α-cristobalite SiO2(101) with single silanols (one OH per surface Si) at 4.9 per nm², reaction O-H* + Cu(hfac)2 → O-Cu(hfac)* + Hhfac (first ligand exchange), 1.63 nm² surface cell
functional: ωB97M-V//r²SCAN+rVV10
remark: r2SCAN+rVV10 missed its lab check on barriers; the saddle may be that of another motion
overall kinetic barrier for reaction and desorption (largest cumulative climb between any state and a later one): 1.70 eV